r²SCAN gives Zn$_2$InGa$_6$ (P4/mmm) a nearest neighbours (Zn–Zn) of 2.48 Å, a nearest neighbours (Zn–Ga) of 2.68 Å, a nearest neighbours (Ga–Ga) of 2.77 Å and a nearest neighbours (Zn–In) of 3.04 Å. r²SCAN+rVV10 gives AgPdSbTe$_3$ (Pnma) a nearest neighbours (Pd–Te) of 2.64 Å, a nearest neighbours (Ag–Te) of 2.82 Å and a nearest neighbours (Sb–Te) of 2.94 Å. r²SCAN predicts that Ca3Zn4Si4 (Immm) has a nearest neighbours (Si–Si) of 2.38 Å, a nearest neighbours (Zn–Si) of 2.49 Å, a nearest neighbours (Ca–Zn) of 3.05 Å and a nearest neighbours (Ca–Si) of 3.06 Å. r²SCAN+rVV10 gives Ca$_5$Cd$_3$Br$_{16}$ (Cm) a nearest neighbours (Cd–Br) of 2.77 Å and a nearest neighbours (Ca–Br) of 2.85 Å.